We ran DFT (PBEsol) on RhCu$_2$Zn$_3$ (space group P4/mmm) and found that its bulk modulus B$_0$ is 152 GPa.